Calculated properties

aqueous [Pb(C2H3N3)2(H2O)3]²⁺, roughly square pyramidal, singlet, ligand bound by 2 ring N, protonated at ring N ×2; ligand, in any protonation state: 1,2,4-triazole; B3LYP-D4/C-PCM with 12 explicit outer waters; mean bond length from Pb to the ligand's ring N 2.532 Å; mean bond length from Pb to water 2.665 Å; number of hydrogen bonds donated to the outer waters 5; number of hydrogen bonds accepted from the outer waters 3